DFT results

According to CCSD(T) embedded in RPA+, Al migration by the vacancy mechanism in ZnTe (zinc-blende, on Zn's site, paired with a vacancy of Zn, charge -1) (remark: this method missed its lab check) has a ΔEm for three-dimensional migration of 1.43 eV.